When a GaBP2(11-20) slab [P3m1, no. 156] (7.0 Å thick) is calculated with MS0, the electron affinity is 4.02 eV.
When the (10-11) surface of Li4BaAs2 [R-3m] (11.4 Å film) is calculated with r²SCAN, the electron affinity is 1.73 eV.
We ran HSE12s+SOC on a sheet of Sn3S3Se2Te [Cm, no. 8] (2-layer) (remark: doubtful) and found that its electron affinity is 5.79 eV.
We ran HSE06 on an Au2Sr2PAs(11-20) slab [P-6m2, no. 187] (8.8 Å thick) and found that its electron affinity is 2.91 eV.
When a (010) slab of barium indium lead phosphide Ba2InPbP [P21/m, no. 11] (9.5 Å thick) is calculated with r²SCAN+SOC, the electron affinity is 3.08 eV.
When a sheet of ordered SnS1.5Se0.5 [Cm, no. 8] (1L nanosheet) is calculated with r²SCAN+D3(BJ) (remark: doubtful), the electron affinity is 5.29 eV.
We ran HSE03 on a SnPb4STe4(010) slab [Cm, no. 8] (6.9 Å thick) and found that its electron affinity is 3.97 eV.
We ran HISS on an ordered In0.8Al0.2N(010) slab [Cm, no. 8] (5.1 Å thick) and found that its electron affinity is 4.05 eV.
We ran HSE06 on a BiRaO2I(100) slab [Cmcm, no. 63] (12.3 Å thick) and found that its electron affinity is 3.42 eV.
When a CoAs2O6(11-20) slab [P-31m, no. 162] (4.8 Å thick) is calculated with r²SCAN (remark: not the ground state), the electron affinity is 5.65 eV.
When a neutral sulfur monovacancy (VS) (site 8 of 9) in a sheet of Mo3W2S9Se (30 atoms/cell) is calculated with optPBE-vdW (remark: doubtful), the electron affinity is 4.81 eV.
When a sheet of BSe [R-3m] (4 layers) is calculated with HSE06+D3(BJ), the electron affinity is 2.63 eV.